With r²SCAN, we obtain for GaAs:Mn (F-43m, N_Mn = 6.9×10²⁰ cm⁻³, 3.12% of Ga sites) (periodic array of neutral dopants, at the undoped r2SCAN lattice, site symmetry -43m) (remark: not checked against measurements) an average bond length around Mn of 2.470 Å, a Mn off-centering distance of 0.00 Å, a magnetic moment per dopant atom of 4.03 μ_B, an average nearest-neighbor distance of the replaced atom in the undoped crystal of 2.454 Å and a calculated strain-only band gap change ΔE_g on doping of -0.012 eV.